Computed values

According to r2SCAN+rVV10, LuCuOSe (P4/nmm) has a magnetic moment of 0.0 μB/atom.

At the r2SCAN+rVV10 level, ordered Ba<sub>0.2</sub>Ca<sub>0.8</sub>Te (I4/m) shows a magnetic moment of 0.0 μB/atom.

According to vdW-DF3-opt2, CsAs<sub>4</sub>O<sub>6</sub>F (P6/mmm) has a magnetic moment of 0.0 μB/atom.

According to r2SCAN, PaAu<sub>3</sub>Mg<sub>2</sub>O<sub>6</sub> (C2/m) has a magnetic moment of 0.0 μB/atom.